Simulation summary

Hg₂GeSnBi₄ (No. 82); r2SCAN+SOC; atomic volume: 37 Å³/atom